Computed values

We ran rev-vdW-DF2 on AlH(acac) adsorbed on Al/Co-terminated CoAl(110) (acac: acetylacetonate) and found that its shortest bond from adsorbate Al to surface Co is 2.33 Å, its shortest bond from adsorbate Al to surface Al is 2.81 Å, its shortest bond from adsorbate H to surface Co is 1.53 Å, its longest C-C bond length within the adsorbate is 1.50 Å, its Al-O bond length within the adsorbate is 1.84 Å and its longest C-O bond length within the adsorbate is 1.30 Å.